Calculated properties

## Ge (Fd-3m) with As on 0.463% of the Ge sites (2.0×10²⁰ cm⁻³), periodic array of neutral dopants, at the undoped r2SCAN lattice, no spin-orbit coupling, conduction band edge taken at L
TASK on r²SCAN geometries results
remark: the same calculation in HSE06 missed its lab check; the sampled k-points may miss some valleys
rise of the absorption edge (undoped host with as many electrons in jellium): 0.296 eV
optical effective mass (undoped host with as many electrons in jellium): 0.140 m_e
unscreened plasma energy (undoped host with as many electrons in jellium): 1.41 eV

## clean TiN(100), tricarbonyl(1,3-cyclohexadiene)ruthenium adsorbed on a full inhibitor layer of butanethiol (bound by BuSH → C4H9S* + ½ H2; 5.6 per nm²), less one molecule per cell,, cell footprint 1.78 nm², gas pressure set to 10 Pa
transition-state theory on r²SCAN+rVV10 results
remark: not checked against measurements; the reference layer relaxed to a lower form; with estimated vibrations
log10 of the equilibrium fractional coverage by the intact molecule, ignoring reactions (250 °C): -10.3

## amorphous In-Ga-Zn oxide (In:Ga:Zn = 3:1:2), Zn atom (neighbours O at 1.92, 1.97, 2.00 and 2.05 Å; H at 1.73 Å; nearest metal In at 2.93 Å; 1.73 Å from the defect) at interstitial H (charge 0; as H on metal; nearest metals Zn at 1.7 Å, In at 1.9 Å, In at 2.8 Å, Zn at 2.9 Å and Zn at 3.0 Å)
LAK on r²SCAN geometries results
remark: a learned potential made the glass; the structure isn't a minimum in HSE06; this form is never the stable one in HSE06
net s spin on the atom (in its PAW sphere): -0.012 electrons
net p spin on the atom (in its PAW sphere): -0.010 electrons
net d spin on the atom (in its PAW sphere): 0.092 electrons

## gaseous AlHI, name: hydridoiodoaluminium
binary-encounter-Bethe (BEB) theory on Hartree-Fock orbitals with an ωB97M-V threshold results
remark: not checked against measurements
electron-impact ionization rate coefficient (Maxwellian electrons, kT = 2 eV): 7.5e-16 m³/s
electron-impact ionization rate coefficient (Maxwellian electrons, kT = 3 eV): 4.6e-15 m³/s
electron-impact ionization rate coefficient (Maxwellian electrons, kT = 5 eV): 2.3e-14 m³/s
electron-impact ionization rate coefficient (Maxwellian electrons, kT = 10 eV): 9.2e-14 m³/s